DFT results

monoclinic (P21/c) HfO2 with Y on 12.5% of the cation sites, Ge on 6.25% of the cation sites and compensating vacancies on 3.12% of the O sites, stress-free, one quasi-random Hf26Y4Ge2O62 cell; r2SCAN+rVV10; mean Born charge of yttrium 3.94 e; mean Born charge of hafnium 5.05 e; mean Born charge of germanium 4.16 e; mean Born charge of oxygen -2.51 e
tetragonal (P42/nmc) HfO2 with Y on 12.5% of the cation sites and compensating vacancies on 3.12% of the O sites, with the dopants filling adjacent cation planes in turn, normal to the polar phase's b axis, stress-free, Hf28Y4O62 cell; r2SCAN+rVV10 (remark: the tetragonal cell is distorted, and is tetragonal only on average); mean Born charge of yttrium 3.98 e; mean Born charge of hafnium 5.17 e; mean Born charge of oxygen -2.59 e